Calculated properties

## α-cristobalite SiO$_2$(101) surface with 4.9 single silanol groups per nm², O atom (in C2HO3Ru; bonded to C; one of 2 alike) of the adsorbed product of the step O-Ru(C5H5)(CO)2* + H2O → O-Ru(OH)(CO)2* + CpH (earlier: RuCpEt(CO)2 binds at O-H and loses Et as C2H6), 0.61 nm⁻² coverage
r2SCAN+rVV10 results
remark: the product may have lower forms
length of the O–C bond: 1.14 Å
height relative to the topmost heavy atom of the surface before adsorption: 1.6 Å

## adsorbate-free Mo (110) facet, O atom (in C5H13O2Si; bonded to C and Si, and to 2 Mo of the surface) of reacted Si(nPr)(OMe)3 (split into C5H13O2Si (on Mo) and CH3O (on Mo)), 0.65 nm⁻² coverage
r2SCAN+rVV10 results
remark: other products may be lower
length of the O–C bond: 1.45 Å
length of the O–Si bond: 1.79 Å
shortest O–Mo bond length to the surface: 2.27 Å
longest O–Mo bond length to the surface: 2.42 Å
height relative to the topmost heavy atom of the surface before adsorption: 1.9 Å

## hydroxylated monoclinic HfO2(-111), with 2.3 terminal OH and 2.3 bridging OH per nm², O atom (in C12H27HfO3; bonded to C and Hf) of the adsorbed product of the step O-H* + Hf(OtBu)4 → O-Hf(OtBu)3* + tBuOH, coverage 0.76 per nm²
r2SCAN+rVV10 results
remark: the product may have lower forms
length of the O–C bond: 1.42 Å
length of the O–Hf bond: 1.96 Å
height relative to the topmost heavy atom of the surface before adsorption: 2.6 Å

## bare Ru(0001), O atom (bonded to C) of intact adsorbed CO, coverage 0.99 per nm²
r2SCAN+rVV10 results
length of the O–C bond: 1.15 Å
height relative to the topmost heavy atom of the surface before adsorption: 3.1 Å